First-principles data

hexagonal La1 Pd2 Zn1 (P63/mmc), neutral zinc monovacancy, 32-atom host supercell, chemical potentials taken from the elemental phases by MACE-MPA-0 (machine-learned potential) -> ΔEf 1.57 eV
delafossite PtCoO2 by PBE -> density of states within about 0.4 eV of the Fermi energy 0.234 states/eV per atom